DFT results

formula; symmetry; functional; result
tetragonal YPtGa5; #123; r2SCAN meta-GGA; "imaginary part of the dielectric constant due to interband transitions at 3 eV 16; imaginary part of the dielectric constant due to interband transitions at 5 eV 9.3"
SrScIn2; P4/mmm; r2SCAN meta-GGA; "imaginary part of the dielectric constant due to interband transitions at 0.5 eV 31; imaginary part of the dielectric constant due to interband transitions at 0.75 eV 17; imaginary part of the dielectric constant due to interband transitions at 1 eV 20; imaginary part of the dielectric constant due to interband transitions at 1.25 eV 25; imaginary part of the dielectric constant due to interband transitions at 1.5 eV 23; imaginary part of the dielectric constant due to interband transitions at 2 eV 22"
tetragonal YPd2Ga2; #139; r2SCAN meta-GGA; "imaginary part of the dielectric constant due to interband transitions at 3 eV 7.3; imaginary part of the dielectric constant due to interband transitions at 5 eV 7.6"
tetragonal CaAg2Ge2; #129; r2SCAN meta-GGA; "imaginary part of the dielectric constant due to interband transitions at 0.5 eV 95; imaginary part of the dielectric constant due to interband transitions at 0.75 eV 43; imaginary part of the dielectric constant due to interband transitions at 1 eV 44; imaginary part of the dielectric constant due to interband transitions at 1.25 eV 17; imaginary part of the dielectric constant due to interband transitions at 1.5 eV 13; imaginary part of the dielectric constant due to interband transitions at 2 eV 6.3"